Simulation summary

Task: estimate the r²SCAN result for MnTiO$_3$ (No. 161) (2 GPa).
Answer: change in volume -1.103 %

Q: What does rSCAN give for InGa$_3$Al$_2$N$_6$ (No. 156)?
A: The theoretical band gap is 1.2 eV.